{"compound": "Mn2Mo3Pt2Ni3", "space_group": "P4/mmm", "system": "biaxially strained by +2% in the (110) plane, cell otherwise fixed", "method": "PBEsol", "average distance from each atom to its closest neighbor [Å]": 2.618, "shortest Mo–neighbor distance in the first coordination shell [Å]": 2.633, "d_max from Mo to its first coordination shell [Å]": 2.802}
{"compound": "Y3Pd3Al2Cd", "space_group": "Amm2", "method": "r2SCAN", "theoretical density [g/cc]": 6.782, "average distance from each atom to its closest neighbor [Å]": 2.756, "unit-cell parameter a [Å]": 3.871, "b-axis lattice constant [Å]": 12.64, "c [Å]": 7.527, "average of the 12 shortest interatomic distances from the Al site [Å]": 3.053}